an N vacancy with added F near the interface of Al2O3 on GaN(0001) (1.5 Å into the GaN from interface 1, the Ga face, (0001), of GaN against Al2O3) was studied in DFT-HSE06 (remark: one site in one model; this method missed its lab check), where its +2/0 CTL relative to the GaN VBM equals 2.21 eV. an O vacancy near the interface of SiO2 on the polar faces of GaN (0.7 Å into the amorphous SiO2 from interface 1, the Ga face, (0001), of GaN against SiO2, at a site bonded to 2 Ga + 1 Si) was studied in TASK (remark: one site in one model; one charge is only metastable; includes a wider rearrangement of the stack; the same calculation in HSE06 missed its lab check), where its -1/-2 CTL relative to the GaN VBM equals 3.60 eV.